| Formula | Symmetry | Case | Method | Remark | Result | measured |
|---|---|---|---|---|---|---|
| LaZnAl | C2/m | (110) surface, 3.9 Å film | GGA-PBEsol | - | electronic density of states near the Fermi level (within about 0.2 eV) 1.314 states/eV per atom | - |
| CaRuSn | - | slab model of the (100) surface, about 9 Å thick (on the ordered crystal's own axes), with Cd for the outermost Ca | GGA-PBEsol | doubtful: a label or description may not fit the structure that was computed | electronic density of states near the Fermi level (within about 0.2 eV) 0.873 states/eV per atom | - |
| tetragonal Ta<sub>3</sub>Mo<sub>5</sub> | I4mm | (100)-oriented surface, 9.0 Å film | HSE | - | electronic density of states near the Fermi level (within about 0.2 eV) 0.552 states/eV per atom | - |
| tetragonal Mg<sub>5</sub>AgIn<sub>4</sub> | P4/mmm | (110)-oriented surface, 9.2 Å film | r²SCAN | - | electronic density of states near the Fermi level (within about 0.2 eV) 0.398 states/eV per atom | - |
| tetragonal MgSc<sub>3</sub>Ir<sub>2</sub> | P4/mmm | (110)-oriented surface, 8.8 Å film | HSE | doubtful | electronic density of states near the Fermi level (within about 0.2 eV) 0.743 states/eV per atom | - |
| LaYAl2 | P4/mmm | (110) surface, 20.6 Å film | DFT-LDA | - | electronic density of states near the Fermi level (within about 0.2 eV) 0.542 states/eV per atom | - |
| CoSe2 | Fd-3m | (001) surface, 9.6 Å film | HSE | - | electronic density of states near the Fermi level (within about 0.2 eV) 0.502 states/eV per atom | - |
| Mg<sub>2</sub>Zn<sub>3</sub>Al<sub>2</sub> | - | slab model of the (010) surface, about 10 Å thick (on the ordered crystal's own axes), with Ag for the outermost Mg | BEEF-vdW | doubtful | electronic density of states near the Fermi level (within about 0.2 eV) 0.416 states/eV per atom | - |
| orthorhombic La<sub>3</sub>Pd<sub>3</sub>Ge | Imm2 | (010)-oriented surface, 6.5 Å film | r2SCAN+SOC | - | electronic density of states near the Fermi level (within about 0.2 eV) 0.644 states/eV per atom | - |
| tetragonal HfPtPdCu | I-4m2 | (100)-oriented surface, 5.9 Å film | HSE | - | electronic density of states near the Fermi level (within about 0.2 eV) 0.625 states/eV per atom | - |
| CaZn2GaAl | I-4m2 | (100) surface, 4.1 Å film | DFT-LDA | - | electronic density of states near the Fermi level (within about 0.2 eV) 0.643 states/eV per atom | - |
| cubic MgGa<sub>3</sub> | Pm-3m | (111)-oriented surface, 11.9 Å film | GGA-PBEsol | - | electronic density of states near the Fermi level (within about 0.2 eV) 0.369 states/eV per atom | - |
| Ru4Ni3 | - | (100) film, about 8 Å thick ({221} on the underlying cubic axes), with Fe for the outermost Ru | r²SCAN | - | electronic density of states near the Fermi level (within about 0.2 eV) 1.072 states/eV per atom; DOS spin polarization near E<sub>F</sub> -2.28 %; maximum spin magnetic moment on a single atom 3.206 Bohr magnetons | - |
| monoclinic CoCu<sub>2</sub>Al<sub>4</sub> | Cm | (010)-oriented surface, 5.5 Å film | HSE | - | electronic density of states near the Fermi level (within about 0.2 eV) 0.265 states/eV per atom; DOS spin polarization near E<sub>F</sub> 8.87 %; maximum spin magnetic moment on a single atom 1.732 Bohr magnetons | - |
| orthorhombic CrCo<sub>2</sub> | Cmcm | (010)-oriented surface, 6.4 Å film | AM05 | - | electronic density of states near the Fermi level (within about 0.2 eV) 1.364 states/eV per atom; DOS spin polarization near E<sub>F</sub> -13.49 %; maximum spin magnetic moment on a single atom 0.911 Bohr magnetons | - |
| hexagonal Nb<sub>2</sub>CSi | P6<sub>3</sub>/mmc | - | r2SCAN+D3(BJ)+SOC | - | electronic density of states near the Fermi level (within about 0.2 eV) 0.324 states/eV per atom | - |
| L10 FeNi | P4/mmm | (110) surface, 3.5 Å film | PBEsol+SOC | - | electronic density of states near the Fermi level (within about 0.2 eV) 0.998 states/eV per atom; maximum spin magnetic moment on a single atom 2.833 Bohr magnetons; largest magnitude of the atomic orbital moment μ<sub>L</sub> 0.069 Bohr magnetons | - |
| tetragonal ZrPd<sub>2</sub>Au | I4/mmm | (100)-oriented surface, 8.1 Å film | SCAN+rVV10 | - | electronic density of states near the Fermi level (within about 0.2 eV) 0.808 states/eV per atom | - |
| Ni3CuAl2 | P4/mmm | (101) surface, 8.2 Å film | v2-sregTM | - | electronic density of states near the Fermi level (within about 0.2 eV) 0.561 states/eV per atom | - |
| tetragonal tetraberyllium boride | P4/nmm | (100)-oriented surface, 10.0 Å film | GGA-PBEsol | - | electronic density of states near the Fermi level (within about 0.2 eV) 0.116 states/eV per atom | - |
| tetragonal ThAu<sub>2</sub>Si<sub>2</sub> | I4/mmm | - | DFT-LDA | - | electronic density of states near the Fermi level (within about 0.2 eV) 0.320 states/eV per atom | - |
| tetragonal Hf<sub>2</sub>Zn<sub>2</sub>Ga | P4/mbm | (100)-oriented surface, 12.8 Å film | r²SCAN | - | electronic density of states near the Fermi level (within about 0.2 eV) 0.600 states/eV per atom | - |
| TaCuZn<sub>2</sub> | - | slab model of the (110) surface, about 8 Å thick | rMS-RPBEl | - | electronic density of states near the Fermi level (within about 0.2 eV) 0.438 states/eV per atom | - |
| UCu2Ge2 | I4/mmm | - | optB86b-vdW | - | electronic density of states near the Fermi level (within about 0.2 eV) 1.312 states/eV per atom; DOS spin polarization near E<sub>F</sub> 76.80 %; maximum spin magnetic moment on a single atom 2.215 Bohr magnetons | ordered moment = 1.6 μB (ThCr2Si2 type, for U) |